Computed values

1. GaInLu2O6 (P-3m1): mBJ hole effective mass (harmonic mean over directions) 1.234 mₑ
2. Sr2AlVO6 (Fm-3m): TPSS hole effective mass (harmonic mean over directions) 1.055 mₑ
3. Ba2BiNbO6 (Amm2): r²SCAN+rVV10 hole effective mass (harmonic mean over directions) 0.274 mₑ
4. Al4S3Se3 (P2/m): r²SCAN+D3(BJ) (remark: doubtful) hole effective mass (harmonic mean over directions) 0.541 mₑ
5. cubic TiBaO3, strained +3.6% in shear between [001] and [110]: WC (remark: doubtful) hole effective mass (harmonic mean over directions) 1.124 mₑ
6. Bi4PO4Br (C2/m): GGA-PBE hole effective mass (harmonic mean over directions) 0.570 mₑ
7. Si3CO8 (C2): GGA-PBEsol hole effective mass (harmonic mean over directions) 2.181 mₑ, shear modulus (VRH average) 49.23 GPa, isotropic Young's modulus in the Voigt–Reuss–Hill (VRH) scheme 97.65 GPa
8. ZnMgO2 (R-3m), biaxial ε∥ = +2%, (0001) plane: GLLB-SC (remark: doubtful) hole effective mass (harmonic mean over directions) 1.575 mₑ
9. γ-MgH2, biaxial ε∥ = -1%, (001) plane: GGA-PBEsol hole effective mass (harmonic mean over directions) 1.184 mₑ
10. rutile NiF2 (P42/mnm): mBJ (remark: doubtful) hole effective mass (harmonic mean over directions) 8.001 mₑ
11. NaFeBr4 (P4/mmm): r2SCAN meta-GGA (remark: doubtful) hole effective mass (harmonic mean over directions) 1.009 mₑ
12. Sc2Ge2S5 (P-3m1): DFT-LDA hole effective mass (harmonic mean over directions) 0.602 mₑ
13. MoSeTe (P63mc): DFT-LDA hole effective mass (harmonic mean over directions) 0.997 mₑ
14. C3Si2 (R3m), biaxial ε∥ = +1.5%, (0001) plane: r2SCAN meta-GGA hole effective mass (harmonic mean over directions) 0.593 mₑ
15. Al2CdO4 (Fd-3m), in the unit cell of ZnAl2O4: r²SCAN+D3(BJ) (remark: doubtful) hole effective mass (harmonic mean over directions) 0.791 mₑ
16. TiMgO3 (I4/mcm): GGA-PBE (remark: doubtful) hole effective mass (harmonic mean over directions) 0.656 mₑ
17. HgCd5S5Se (P3m1), at a pressure of 0.5 GPa: GGA-PBE hole effective mass (harmonic mean over directions) 0.243 mₑ
18. WHfO5 (Pmn21), at a pressure of 8 GPa: GGA-PBE (remark: doubtful) hole effective mass (harmonic mean over directions) 1.406 mₑ
19. AgNaCl2 (P4/mmm): mBJ (remark: doubtful) hole effective mass (harmonic mean over directions) 0.999 mₑ
20. Ga5InP6 (Cm): PBEsol+D3(BJ) hole effective mass (harmonic mean over directions) 0.225 mₑ
21. CdCl2 (R-3m), biaxial ε∥ = +3%, (0001) plane: PBE+D3 (remark: doubtful) hole effective mass (harmonic mean over directions) 1.429 mₑ
22. CdMn2O4 (Fddd): revPBE (remark: doubtful) hole effective mass (harmonic mean over directions) 1.898 mₑ
23. Cu2ScGaO4 (P-3m1): GGA-PBE (remark: doubtful) hole effective mass (harmonic mean over directions) 1.143 mₑ
24. ZnCd2MgO4 (Pm): r2SCAN meta-GGA hole effective mass (harmonic mean over directions) 0.594 mₑ
25. Ti2Zr3Pb5O15 (R3m), biaxial ε∥ = -2.4%, (0001) plane: DFT-LDA hole effective mass (harmonic mean over directions) 0.703 mₑ
26. TiHfO4 (Pmn21), uniaxial strain ∥ [010]: -3%: GGA-PBEsol (remark: doubtful) hole effective mass (harmonic mean over directions) 3.485 mₑ
27. ZnSnTe2, two-dimensional crystal, +3% equibiaxial in-plane strain: LAK hole effective mass (harmonic mean over directions) 0.830 mₑ, strain energy Es 15.31 meV per atom, average in-plane stress σ2D (+ tensile, − compressive) 1.861 N/m
28. Al5InWO12 (P1), -0.5% biaxial strain in the (001) plane: GGA-PBEsol (remark: doubtful) hole effective mass (harmonic mean over directions) 3.373 mₑ
29. Ga4Te3Se (P3m1): PBE+D3(BJ) (remark: doubtful: the gap is so narrow that the bands may be inverted) hole effective mass (harmonic mean over directions) 0.130 mₑ
30. Mo2SeS3, two-dimensional crystal, uniaxial strain of -1.6% parallel to the shortest primitive vector: GGA-PBE hole effective mass (harmonic mean over directions) 0.600 mₑ
31. fluorite-type MgF2: GGA-PBE hole effective mass (harmonic mean over directions) 2.045 mₑ
32. Sc4ZnMgO8 (F-43m), uniaxial strain ∥ [001]: -1.2%: rev-vdW-DF2 hole effective mass (harmonic mean over directions) 1.071 mₑ